KBaFeO3 in Cmce, No. 64
functional: r²SCAN+U
gap slope with pressure: -11.8 meV/GPa
theoretical gap slope with log volume: 0.69 eV
theoretical least direct gap slope with log volume: 0.70 eV
log moment slope with log volume: 0.05
hydrostatic bulk modulus: 58.8 GPa